formula  case  theory  remark  result
SnO₂ (amorphous)  reaction Sn-O + H2O → Sn-OH + H-O of one molecule with one Sn-O bond, at one 2.22 Å bond picked as typical, with the attacked Sn bonded to 7 O, and the leaving O to 3 Sn at angles of 113° and 139° to the bond  transition-state theory on r2SCAN+rVV10  not checked against measurements; a learned potential made the glass; other bonds change too; may be several orders of magnitude too high; the search is unsure in glasses with a metal; the attacked bond doesn't fully break; no tunnelling or back reaction  log10 of the rate constant in s⁻¹ from the pre-reaction complex at 25 °C -10.0; reaction rate per bond at 25 °C in equilibrium with a gas reservoir at 1 bar (log10 of the value in s⁻¹) -29.8
LaAlO₃ (amorphous)  reaction Al-O + NH3 → Al-NH2 + H-O of one molecule with one Al-O bond, at one 1.81 Å bond picked as typical, with the attacked Al bonded to 4 O, and the leaving O to 2 Al and 2 La at angles of 94°, 97° and 158° to the bond  transition-state theory on r2SCAN+rVV10  not checked against measurements; a learned potential made the glass; other bonds change too; may be several orders of magnitude too high; the search is unsure in glasses with a metal; includes the molecule's move from another atom, where it may react more easily; rough, as the saddle's unstable mode wasn't resolved; the attacked bond doesn't fully break; no tunnelling or back reaction  log10 of the rate constant in s⁻¹ from the pre-reaction complex at 25 °C -14.6
P diffusion into the Pd(111) surface  1.7 P atoms/nm², from its most stable site up to 2.15 Å deep to that 2.15 to 4.3 Å deep  BEEF-vdW + harmonic transition-state theory on rescaled rev-vdW-DF2 geometries and vibrations  not checked against measurements  log₁₀(k/s⁻¹) at 200 °C -17.1; log₁₀(k/s⁻¹) at 300 °C -11.9; log₁₀(k/s⁻¹) at 400 °C -8.2
inward diffusion of O at the Co/Si-terminated CoSi(100) surface  the most weakly bound atom of an adsorbed layer of 5.1 O atoms/nm² (4 per cell), with the others left on the surface, from its most stable site on the surface to that up to 2.15 Å deep  RPBE + harmonic transition-state theory on rescaled rev-vdW-DF2 geometries and vibrations  not checked against measurements; rough, as the saddle is mainly a motion of other atoms; the saddle leads to a state with another adatom moved  log₁₀(k/s⁻¹) at 200 °C -7.2; log₁₀(k/s⁻¹) at 300 °C -3.7; log₁₀(k/s⁻¹) at 400 °C -1.3
F diffusion into the Rh(100) surface  the most weakly bound atom of an adsorbed layer of 10.4 F atoms/nm² (6 per cell), with the others left on the surface, from its most stable site on the surface to that up to 2.15 Å deep  RPBE + harmonic transition-state theory on rescaled rev-vdW-DF2 geometries and vibrations  not checked against measurements; rough, as the saddle is mainly a motion of other atoms; the saddle leads to a state with another adatom moved  log₁₀(k/s⁻¹) at 200 °C -14.7; log₁₀(k/s⁻¹) at 300 °C -9.9; log₁₀(k/s⁻¹) at 400 °C -6.5
Cl in-diffusion at the Al-terminated (110) surface of γ-TiAl  indices of the four-atom cell, 1.5 Cl atoms/nm², from its most stable site up to 2.15 Å deep to that 2.15 to 5 Å deep  rev-vdW-DF2 + harmonic transition-state theory  not checked against measurements; metastable, as a structure with a displaced host atom lies lower; a lower minimum on the outer side makes the barrier from there higher; the saddle leads to a state with a displaced host atom  log₁₀(k/s⁻¹) at 200 °C -7.8; log₁₀(k/s⁻¹) at 300 °C -4.1; log₁₀(k/s⁻¹) at 400 °C -1.5
near-surface F out-diffusion in Ru(101̄1)  1.5 F atoms/nm², from its most stable site 2.15 to 4.3 Å deep to that up to 2.15 Å deep  BEEF-vdW + harmonic transition-state theory on rescaled rev-vdW-DF2 geometries and vibrations  not checked against measurements; metastable, as a structure with a displaced host atom lies lower; the saddle leads to a state with a displaced host atom  log₁₀(k/s⁻¹) at 200 °C 7.6; log₁₀(k/s⁻¹) at 300 °C 8.6; log₁₀(k/s⁻¹) at 400 °C 9.3
organosilicate glass (SiCOH) in porous form (methyl:Si = 2:3, cell formula Si₂₇C₁₈O₄₅H₅₄)  reaction Si-O + CH3OH → Si-OCH3 + H-O of one molecule with one Si-O bond, at one 1.64 Å bond picked for a low transition state, with the attacked Si bonded to 3 O and 1 C, and the leaving O to 2 Si at an angle of 128° to the bond  transition-state theory on r2SCAN+rVV10  not checked against measurements; the glass is a bond-switching model; may be several orders of magnitude too high; no tunnelling or back reaction  log10 of the rate constant in s⁻¹ from the pre-reaction complex at 25 °C -8.7; reaction rate per bond at 25 °C in equilibrium with a gas reservoir at 1 bar (log10 of the value in s⁻¹) -9.4
Zn₂SiO₄ (amorphous)  reaction Si-O + NH3 → Si-NH2 + H-O of one molecule with one Si-O bond, at one 1.6 Å bond picked for a low transition state, with the attacked Si bonded to 4 O, and the leaving O to 1 Si and 1 Zn at an angle of 109° to the bond  transition-state theory on r2SCAN+rVV10  not checked against measurements; a learned potential made the glass; other bonds change too; may be several orders of magnitude too high; the search is unsure in glasses with a metal; includes the molecule's move from another atom, where it may react more easily; leaves out any barrier to the bond's final parting; no tunnelling or back reaction  log10 of the rate constant in s⁻¹ from the pre-reaction complex at 25 °C -4.7
N diffusing outward at the Co(0001) surface in the ferromagnetic state  the most weakly bound atom of an adsorbed layer of 10.5 N atoms/nm² (5 per cell), with the others left on the surface, from its most stable site 2.15 to 4.3 Å deep to that up to 2.15 Å deep  BEEF-vdW + harmonic transition-state theory on rescaled rev-vdW-DF2 geometries and vibrations  not checked against measurements  log₁₀(k/s⁻¹) at 200 °C 0.1; log₁₀(k/s⁻¹) at 300 °C 2.3; log₁₀(k/s⁻¹) at 400 °C 3.9
Ga₂O₃ (amorphous)  reaction Ga-O + NH3 → Ga-NH2 + H-O of one molecule with one Ga-O bond, at one 2.01 Å bond picked as typical, with the attacked Ga bonded to 6 O, and the leaving O to 3 Ga at angles of 112° and 136° to the bond  transition-state theory on r2SCAN+rVV10  not checked against measurements; a learned potential made the glass; other bonds change too; the search is unsure in glasses with a metal; rough, as the saddle's unstable mode wasn't resolved; a higher saddle may lie on the way; no tunnelling or back reaction  log10 of the rate constant in s⁻¹ from the pre-reaction complex at 400 °C 6.3; log10 of the rate constant in s⁻¹ from the pre-reaction complex at 900 °C 9.1
outward diffusion of O at the TiN(100) surface  1.4 O atoms/nm², from its most stable site 2.15 to 4.3 Å deep to that up to 2.15 Å deep  BEEF-vdW + harmonic transition-state theory on rescaled rev-vdW-DF2 geometries and vibrations  not checked against measurements  log₁₀(k/s⁻¹) at 200 °C -6.8; log₁₀(k/s⁻¹) at 300 °C -3.3; log₁₀(k/s⁻¹) at 400 °C -0.9
outward hopping of Cl atoms at the Ti₅Si₃(0001) surface with Si/Ti termination  2.1 Cl atoms/nm², from its most stable site up to 2.15 Å deep to that on the surface  rev-vdW-DF2 + harmonic transition-state theory  not checked against measurements; run without spin, though it may be magnetic  log₁₀(k/s⁻¹) at 200 °C -6.8; log₁₀(k/s⁻¹) at 300 °C -3.4; log₁₀(k/s⁻¹) at 400 °C -1.0
a-SiC:H with 42 at.% H (modeled as Si₄₀C₄₄H₆₀)  reaction Si-Si + CH3OH → Si-OCH3 + H-Si of one molecule with one Si-Si bond, at one 2.47 Å bond picked as typical, with the attacked Si bonded to 3 C and 1 Si, and the leaving Si to 3 C and 1 Si at angles of 101°, 110° and 119° to the bond  transition-state theory on r2SCAN+rVV10  not checked against measurements; the glass is a bond-switching model; may be several orders of magnitude too high; no tunnelling or back reaction  log10 of the rate constant in s⁻¹ from the pre-reaction complex at 25 °C 0.8; reaction rate per bond at 25 °C in equilibrium with a gas reservoir at 1 bar (log10 of the value in s⁻¹) -44.1
GeSe₂ (amorphous)  reaction Ge-Se + H2O → Ge-OH + H-Se of one molecule with one Ge-Se bond, at one 2.36 Å bond picked as typical, with the attacked Ge bonded to 4 Se, and the leaving Se to 2 Ge at an angle of 95° to the bond  transition-state theory on r2SCAN+rVV10  not checked against measurements; a learned potential made the glass; may be several orders of magnitude too high; a higher saddle may lie on the way; no tunnelling or back reaction  log10 of the rate constant in s⁻¹ from the pre-reaction complex at 25 °C -7.6; reaction rate per bond at 25 °C in equilibrium with a gas reservoir at 1 bar (log10 of the value in s⁻¹) -7.6
inward transport of atomic hydrogen at the PtSi (011) facet terminated by silicon  axes b < a < c, the most weakly bound atom of an adsorbed layer of 10.1 H atoms/nm² (8 per cell), with the others left on the surface, from its most stable site up to 2.37 Å deep to that 2.37 to 4.73 Å deep, no tunneling  RPBE + harmonic transition-state theory on rescaled rev-vdW-DF2 geometries and vibrations  not checked against measurements  log₁₀(k/s⁻¹) at 200 °C 8.5; log₁₀(k/s⁻¹) at 300 °C 9.3; log₁₀(k/s⁻¹) at 400 °C 9.8